DFT results

We ran HISS on the (10-10) surface plane of Cs$_{3}$Rb$_{2}$AuBi$_{2}$ [#166] (film 5.5 angstroms in thickness) (remark: doubtful: the gap is so narrow that the bands may be crossed or inverted) and found that its calculated band gap is 0.0 eV.

When a neutral Hg interstitial in Hg2Zn5Se2Te5 [P1] (28-atom cell, from the pure elements) is calculated with r2SCAN+D3(BJ)-ATM, the formation energy is 1.9 eV.

When the (10-10) surface plane of Ca$_{2}$CdO$_{3}$ [#164] (film 11.7 angstroms in thickness) is calculated with MACE-MPA-0 (machine-learned potential), the surface energy is 1.7 J/m².

When AgMnZrS$_{4}$ [#74] is calculated with HSE06 (remark: not the ground state), the magnetic moment is 0.6 μB per atom.

We ran r2SCAN on W substituting for Nb (next to 3 C and 3 N) in Zr3Nb2CN4 [Cm] (1 in 6) and found that its substitution energy is 1.9 eV.

When the (100) surface plane of Sc$_{5}$AsTe$_{5}$ [#12] (film 6.0 angstroms in thickness) is calculated with r2SCAN, the surface energy is 1.0 J/m².

When a thin (001)-oriented layer of Hf$_{2}$Ta$_{3}$ (film thickness ~9 Å, {433}-oriented with respect to the parent cubic axes, Sc in place of the outermost Hf) is calculated with vdW-DF2, the density of states within about 0.2 eV of the Fermi level is 1.124 states/eV per atom.

When BAl$_{4}$PSb$_{2}$As$_{2}$ [#6] is calculated with r2SCAN, the energy of mixing from BAl4PSb4 and BAl4PAs4 in the R3m structure is 26.30 meV/atom.

We ran r2SCAN on the (101) surface plane of Ra$_{2}$TeF$_{2}$ [#139] (film 8.5 angstroms in thickness) and found that its electron affinity is 0.6 eV.

When RuPdP [#216] is calculated with LAK, the density of states within about 0.4 eV of the Fermi level is 0.421 states/eV per atom.

We ran optB88-vdW on an isolated sheet of ScHf$_{3}$Te$_{8}$ [#12] (1 ML) and found that its density of states within about 0.2 eV of the Fermi level is 0.212 states/eV per atom.

We ran r2SCAN on Mn$_{\mathrm{Co}}$ in NbIrCo$_{2}$ [#123] (1 of 16 replaced) and found that its density of states within about 0.4 eV of the Fermi level is 0.636 states/eV per atom, its spin polarisation near the Fermi level is -54.92 %, its net spin moment of the cell is 15.86 μB and its largest spin moment on one atom is 3.398 μB.

When the (11-20) surface plane of LiAuC$_{2}$ [#187] (film 9.4 angstroms in thickness) is calculated with r2SCAN, the ionization energy is 6.0 eV.

We ran r2SCAN on the (101) surface of BaRuPF [P4/nmm] (11.2 Å film) and found that its surface energy is 1.0 J/m².

We ran PBEsol on Sn$_{\mathrm{Mo}}$ in β-ZnMoO$_{4}$ (1 of 4 replaced) and found that its net spin moment of the cell is 2 μB and its largest spin moment on one atom is 0.344 μB.

When Sn$_{\mathrm{Si}}$ (4-fold site) in ScPt$_{2}$Si$_{2}$ [#129] (1 of 16 replaced) is calculated with PBEsol, the substitution energy is 1.2 eV.

We ran r2SCAN on the (100) surface plane of CuTa$_{2}$O$_{6}$ [#44] (film 11.3 angstroms in thickness) and found that its ionization energy is 7.0 eV.

We ran HSE06 on Bi$_{\mathrm{Ni}}$[0] in NiBiSe [#198] (24 atoms per supercell, pure elements as reference) (remark: doubtful: it includes the strain energy of another functional's geometry) and found that its formation energy is 2.1 eV.

When the (110) surface plane of Pt$_{5}$PdCu$_{4}$ [#123] (film 5.8 angstroms in thickness) is calculated with PBEsol (remark: doubtful), the density of states within about 0.2 eV of the Fermi level is 1.367 states/eV per atom.

When AuGeP$_{2}$ [#122] is calculated with rev-vdW-DF2, the density of states within about 0.4 eV of the Fermi level is 0.432 states/eV per atom.

When Ni$_{\mathrm{In}}$ (site 2 of 2) in γ-InSe (1 of 14 replaced) is calculated with GAM (remark: doubtful), the net spin moment of the cell is 1 μB.

We ran Stillinger-Weber (force field) on CdHg$_{2}$Zn$_{2}$Te$_{5}$ [#5] and found that its bulk modulus is 47 GPa.

We ran rev-vdW-DF2 on ScGeTe$_{4}$ [#36] and found that its formation energy is -0.5 eV per atom.

When Sb$_{\mathrm{Si}}$ in tau4-FeAl$_{3}$Si$_{2}$ [#60] (1 of 8 replaced) is calculated with r2SCAN, the lattice constant a is 6.082 Å, the lattice constant b is 6.080 Å, the lattice constant c is 9.540 Å, the mean distance from the doped site to its 9 nearest neighbours is 2.760 Å and the change in volume per atom is 3.373 %.